Calculated properties

AM05 run on HfAl2Si (Cmcm) finished: formation energy from the elements = -0.38 eV per atom
GAM run on Li2LaGaO4 (I-42m, No. 121) finished: elastic tensor component C13 = 62.81 GPa, elastic tensor component C33 = 77.72 GPa, elastic tensor component C44 = 45.71 GPa, ν (Hill average) = 0.293, polycrystalline longitudinal elastic wave velocity vl = 5.386 km/s, speed of sound (shear waves, polycrystal) = 2.914 km/s